We ran DFT-PBE on the (001) surface of Co2AlBi (P21) (15.0 Å film) and found that its mean NN distance is 2.432 Å, its distance between the top and bottom atomic planes of the slab is 15.37 Å and its shortest interatomic contact is 2.306 Å.

When Cu substituting for Mn in Mg3MnO4 (Pm-3m) (1 in 4) is calculated with DFT-PBEsol, the lattice parameter a is 4.243 Å, the mean distance between the dopant and its 6 nearest neighbours is 2.188 Å and the volume change per atom is -1.378 %.

We ran DFT-r2SCAN on substitutional Zn on the Pt site (next to 4 Bi, 3 Lu and 1 Sc) in LuScPt2Bi2 (R3m) (site fraction 1/8) (remark: doubtful) and found that its DOS within ~0.4 eV of EF is 0.287 states/eV per atom.

We ran DFT-r2SCAN on substitutional Hg on the Ga site (site 2 of 4) in Ga4AlAs5 (Cm) (site fraction 1/12) and found that its lattice parameter a is 6.977 Å, its lattice parameter b is 4.032 Å, its cell length c is 16.57 Å, its mean distance between the dopant and its 4 nearest neighbours is 2.589 Å and its volume change per atom is 1.324 %.